ordered PbTe₀.₅Se₀.₅ in P4/mmm by LDA -> compression modulus 54 GPa
MnCoGe₂ in C2/m by MACE-MPA-0 (machine-learned potential) -> compression modulus 94 GPa